Crystal	Space group	Functional	Energy relative to the composition-weighted average of Ca2Ag and Y2Ag in their P-62m forms [meV/atom]
Ag3 Ca1 Y5	Amm2	DFT (PBEsol)	31.89